- Na2Zr5Se8 in C2/m: r²SCAN intermediate-to-maximum principal plasma frequency ratio 0.97, average interband ε_2 from 800 to 2500 nm 19.4, spectrally averaged (700–1350 nm) volume-normalised absorption of a small nanosphere in water 18.4 μm² per μm³, spectrally averaged (400–700 nm) volume-normalised absorption of a small nanosphere in water 19.5 μm² per μm³
- lithium bismuth oxide LiBi2O5 in C2/c, #15: r²SCAN intermediate-to-maximum principal plasma frequency ratio 0.78, average interband ε_2 from 800 to 2500 nm 4.7, spectrally averaged (700–1350 nm) volume-normalised absorption of a small nanosphere in water 16.9 μm² per μm³, spectrally averaged (400–700 nm) volume-normalised absorption of a small nanosphere in water 5.5 μm² per μm³
- LiSr2Rh intermetallic in Fm-3m, #225, wavelength: 633, thickness: 10: PBEsol (remark: only rough, in a semimetal) intermediate-to-maximum principal plasma frequency ratio 1
- Y8B9F8 in Amm2, #38: r2SCAN+rVV10 intermediate-to-maximum principal plasma frequency ratio 0.55